DFT results

r²SCAN predicts that Ba5Sb4 (Cmce, no. 64) (remark: doubtful) has a mean electronic relative permittivity of 9.470 and a long-wavelength refractive index (mean over directions) of 3.077.

GGA-PBEsol predicts that hafnia (HfO2) (C2/m, no. 12) has a mean electronic relative permittivity of 4.026 and a long-wavelength refractive index (mean over directions) of 2.007. As measured, HfO2 (phase not stated) has an electronic permittivity of 4 (refractive index squared) and a refractive index of 2.08 (at 600 nm, 298 K).

GGA-PBEsol predicts that cinnabar-type HgSe (P3221) (remark: doubtful) has a mean electronic relative permittivity of 13.59, a mean lattice thermal conductivity at 300 K of 0.514 W/(m K), a lattice thermal conductivity across the c axis at 300 K of 0.459 W/(m K), a lattice thermal conductivity along the c axis at 300 K of 0.625 W/(m K), a mean lattice thermal conductivity at 300 K with a single isotope of each element of 0.517 W/(m K) and a long-wavelength refractive index (mean over directions) of 3.686. As measured, HgSe (F-43m) has a thermal conductivity of 1 W/(m K) (300 K), a thermal conductivity of 0.01 W/(cm K) (300 K, lattice part) and a refractive index of 3.46 (at 589 nm). As measured, HgSe (zincblende, F-43m) has an electronic permittivity of 15.9.

r2SCAN+D3(BJ)-ATM gives Rb3K3OSe2 (Fmm2) a mean electronic relative permittivity of 3.716 and a long-wavelength refractive index (mean over directions) of 1.928.